DFT results

Task: estimate the HSE03 result for a Te(Se) center (next to 2 Ir and 1 Ni) in IrNiSe₄ (C2/m) (substituted fraction x = 1/24).
Answer: electronic density of states near the Fermi level (within about 0.4 eV) 0.317 states/eV per atom

Q: What does r2SCAN give for W3Mo8 (C2/m)?
A: The electronic density of states near the Fermi level (within about 0.4 eV) is 0.545 states/eV per atom.

Q: What does HSE06 give for BaLaTi2O5 (P4/mmm)?
A: The electronic density of states near the Fermi level (within about 0.4 eV) is 0.279 states/eV per atom.

Task: estimate the AM05 result for Ti2InN (P63/mmc).
Answer: electronic density of states near the Fermi level (within about 0.4 eV) 0.535 states/eV per atom

Task: estimate the BEEF-vdW result for a Co(Pd) center (next to 4 Mo and 8 Pd) in MgMoPd₆ (P4/mmm) (substituted fraction x = 1/24).
Answer: electronic density of states near the Fermi level (within about 0.4 eV) 0.653 states/eV per atom

Q: What does HSE06 give for an Al(Hf) (q = 0) center in HfAlC₂ (P4/mmm) (32-atom simulation cell)?
A: The electronic density of states near the Fermi level (within about 0.4 eV) is 0.433 states/eV per atom.

Q: What does MS-B86bl give for a Va(Sc) (q = 0) center (6-fold site) in Sc₃C₂Sb (P6₃/mmc) (36-atom simulation cell) (remark: doubtful: the average over energy may be far from the value at the Fermi level itself, and can even change the other way)?
A: The electronic density of states near the Fermi level (within about 0.4 eV) is 0.584 states/eV per atom.

Q: What does TPSS give for an Y(Pd) (q = 0) center in Y₂PdAuAl₄ (Amm2) (32-atom simulation cell)?
A: The electronic density of states near the Fermi level (within about 0.4 eV) is 0.418 states/eV per atom.

Q: What does r2SCAN give for Mg3Hf2ZrNi3 (Amm2)?
A: The electronic density of states near the Fermi level (within about 0.4 eV) is 0.774 states/eV per atom and the alloy formation enthalpy from the P6̄2m parent compounds MgZrNi and MgHfNi is 0.070 meV per atom.

Task: estimate the HSE06 result for an Ag(Ru) center (site 3 of 3) in MgY₆Ru₅ (C2/m) (substituted fraction x = 1/10).
Answer: electronic density of states near the Fermi level (within about 0.4 eV) 0.419 states/eV per atom

Q: What does optB86b-vdW give for a neutral Pd vacancy (site 4 of 4) in Cr2Pd9Sb (P4/mmm) (24-atom cell)?
A: The electronic density of states near the Fermi level (within about 0.4 eV) is 0.998 states/eV per atom, the DOS spin polarization near E_F is 48.15 %, the total magnetic moment per cell is 12.43 μB and the largest local spin magnetic moment μ_spin is 3.158 μB.

Task: estimate the HSE06 result for Ge substituting for Al (10-fold site) in Hf2TiRh2NiAl3 (Amm2) (1 in 9).
Answer: electronic density of states near the Fermi level (within about 0.4 eV) 0.242 states/eV per atom